At the ωB97X-D3(BJ) level, the gas-phase ligand exchange InF3 + SiH(CH3)3 → InHF2 + SiF(CH3)3 shows a bond length r(In–F) (reactant 1, reacting bond) of 1.92 Å, an In–F Mayer bond order in the first reactant (reacting bond) of 0.91, a Hirshfeld charge of In in the first reactant of 0.99 e, a Si–H interatomic distance for the bond undergoing reaction in the second reactant of 1.49 Å, a second-reactant Mayer bond order for the Si–H bond that undergoes reaction of 0.94 and a q_Hirshfeld(Si) in reactant 2 of 0.36 e.
According to ωB97X-D3(BJ), the vapor-phase ligand metathesis of In(CH₃)F₂ with Al(CH₃)₃ giving In(CH₃)₂F and Al(CH₃)₂F has a bond length r(In–F) (reactant 1, reacting bond) of 1.95 Å, an In–F Mayer bond order in the first reactant (reacting bond) of 0.84, a Hirshfeld charge of In in the first reactant of 0.81 e, an Al–C interatomic distance for the bond undergoing reaction in the second reactant of 1.96 Å, a second-reactant Mayer bond order for the Al–C bond that undergoes reaction of 1.05 and a q_Hirshfeld(Al) in reactant 2 of 0.59 e.
According to ωB97X-D3(BJ), the reactant complex of the gas-phase ligand exchange InF3 + BBr3 → InBrF2 + BBr2F (singlet) has a distance between the In and F atoms whose bond is broken in the reaction of 1.94 Å, a MBO of the In–F bond that breaks in the reaction of 0.84, a distance between the B and Br atoms whose bond is broken in the reaction of 1.94 Å, a MBO of the B–Br bond that breaks in the reaction of 1.18, an In–Br distance (bond formed in the reaction) of 2.77 Å and an In–Br Mayer BO (bond made in the reaction) of 0.30.